Simulation summary

crystal & case & functional & remark & result \\
\hline
Si-site Co at the (110) twin boundary in NiSi (MnP structure type) & Γ = 1/0.68 atoms/nm² & DFT (PBEsol) & not checked against measurements; the fracture surfaces are metastable & Rice-Wang change in work of separation per solute atom, solute left in its as-cleaved position (negative if embrittling) 0.38 eV \\
Sb-doped Cu Σ5 (310)[001] symmetric tilt grain boundary (fcc) & Γ = 1/0.81 atoms/nm² & r2SCAN meta-GGA & only its sign was checked against measurements & change in ideal work of separation per segregant atom, Rice-Wang thermodynamic model, segregant at its most favourable site on either fracture surface (negative if embrittling) -1.36 eV; change in work of separation per unit area (solute at its most stable site on either fracture surface) -0.27 J/m^2 \\
Re at the Σ3 (110) twist grain boundary in bcc Mo & one solute atom per 0.84 nm² & RPBE & only its sign in r2SCAN was checked against measurements & Rice-Wang change in work of separation per solute atom, solute left in its as-cleaved position (negative if embrittling) 0.13 eV \\
Cl substituting for Si at the coincidence interface of tetragonal MoSi2(110) with Si-terminated 3C-SiC(111) & 1 solute per 0.71 nm², 4:9 surface unit cell match, twist angle 0.1°, SiC strain -2% and -2.3% & RPBE & the same calculation in r2SCAN missed its lab check; an idealized interface, with no sites tried inside the SiC & change in ideal work of separation per segregant atom, Rice-Wang thermodynamic model, segregant on the MoSi$_2$ fracture surface (negative if embrittling) -1.86 eV \\
C segregated to the coincidence interface between Ru(0001) and Si-terminated 3C-SiC(111) & 1 solute per 0.76 nm², 4:3 surface unit cell match, twist angle 30°, SiC strain 1.4% and 1.4% & RPBE & the same calculation in r2SCAN missed its lab check; an idealized interface, with no sites tried inside the SiC; includes a transfer of charge that parted faces wouldn't have & change in ideal work of separation per segregant atom, Rice-Wang thermodynamic model, segregant on the SiC fracture surface (negative if embrittling) -0.37 eV \\
hcp Ru (11$\bar{2}$3)[1$\bar{1}$00] symmetric tilt grain boundary containing B & Γ = 1/0.83 atoms/nm² & r2SCAN meta-GGA & only its sign was checked against measurements; the host has moments that may be an artifact & Rice-Wang change in work of separation per solute atom, solute left in its as-cleaved position (negative if embrittling) 0.11 eV; change in work of separation per area, solute retained at the site exposed by cleavage 0.02 J/m^2 \\
Ta substituting for Al at the Σ3 (112)[1-10] symmetric tilt grain boundary in CsCl-type RuAl & one solute atom per 0.87 nm² & RPBE & not checked against measurements & Rice-Wang change in work of separation per solute atom, solute left in its as-cleaved position (negative if embrittling) 0.74 eV \\
C at the Rh/β-Si$_3$N$_4$ coincidence phase boundary, (111) plane of Rh against (0001) plane of β-Si$_3$N$_4$ & 1 solute per 1.56 nm², 25:3 surface unit cell match, twist angle 30°, Si$_3$N$_4$ strain 2% and 2% & DFT (PBEsol) & the same calculation in r2SCAN missed its lab check; an idealized interface, with no sites tried inside the Si3N4 & Rice-Wang change in work of separation per solute atom, solute on the Rh fracture surface (negative if embrittling) 0.17 eV \\